DFT results

Mg<sub>2</sub>SiO<sub>4</sub> [P-3m1, trigonal]; r2SCAN; magnetic moment 0.0 μB/atom
half-Heusler ZrNiSn; HSE06; magnetic moment 0.0 μB/atom
Ga<sub>2</sub>SiTe [I-42d, tetragonal]; r²SCANh; magnetic moment 0.0 μB/atom
Sr<sub>3</sub>In<sub>4</sub>Pb [Cmcm, orthorhombic]; r2SCAN; magnetic moment 0.0 μB/atom
NaCrSi<sub>2</sub>O<sub>6</sub> [C2/c, monoclinic]; r²SCAN+U (remark: the magnetic order is undecided); magnetic moment 0.3 μB/atom
CuGe<sub>2</sub>As<sub>3</sub> [Cc, monoclinic]; PBEsol; magnetic moment 0.0 μB/atom
NbCuSi [Pnma, orthorhombic]; r2SCAN; magnetic moment 0.0 μB/atom
K<sub>2</sub>SnTe<sub>5</sub> [I4/mcm, tetragonal]; r²SCAN+rVV10; magnetic moment 0.0 μB/atom
Nb<sub>3</sub>Se<sub>4</sub> [P6<sub>3</sub>/m, hexagonal]; r2SCAN; magnetic moment 0.0 μB/atom
Cd<sub>2</sub>SnSiAs<sub>4</sub> [I-4, tetragonal]; r2SCAN; magnetic moment 0.0 μB/atom
Ti<sub>3</sub>VMo [P2<sub>1</sub>/m, monoclinic]; r2SCAN; magnetic moment 0.0 μB/atom
HfZr3C2 [P-3m1]; r2SCAN; magnetic moment 0.0 μB/atom